When the (11-20) surface of TiAuAl [P-6m2] (10.9 Å film) is calculated with MS-B86bl, the calculated energy band gap is 0.00 eV.

When Ti2WNi [Cmmm] is calculated with EAM (force field), the elastic stiffness constant C$_{44}$ is 97.13 GPa, the Poisson's ratio (Hill) is 0.324, the v$_L$ (polycrystal) is 5.259 km s⁻¹, the transverse elastic wave velocity in the polycrystal is 2.683 km s⁻¹ and the Debye temperature from elastic constants is 358.3 K.

We ran MACE-MPA-0 (machine-learned potential) on a S dopant on a Se site (S$_{Se}$) (5-fold site) in SrLuCuSe$_3$ [Cmcm, #63] (1 out of 18) and found that its substitution energy is -0.21 eV.

When the (1 0 1) face of Nb$_4$GaGe [P4/mcc, #124] (slab thickness = 10.0 Å) is calculated with DFT-HSE06 (remark: doubtful: it includes the strain energy of another functional's geometry), the specific surface energy is 2.30 J m-2.